Task: estimate the DFT (r2SCAN) result for Ca2 F1 N1 [P-3m1].
Answer: conduction-band effective mass 0.39 m_e

Q: What does DFT (PBE) give for In2AlN3 [I-4m2] (on the lattice of Ga2AlN3)?
A: The ⟨d$_{NN}$⟩ is 1.916 angstrom and the average nearest-neighbor distance at the 4-coordinate In site is 2.027 angstrom.